We ran LDA on a neutral oxygen monovacancy (site 1 of 2) in Zr2O [P-31m, trigonal] (27-atom simulation cell, Zr-rich chemical potentials) (remark: doubtful: it includes the strain energy of another functional's geometry) and found that its E_f is 0.23 eV.
We ran r2SCAN on a neutral Al vacancy (next to 4 Cu and 4 Rh) in Rh3CuAl4 [Pmmm] (32-atom cell, from the pure elements) and found that its E_f is 2.24 eV.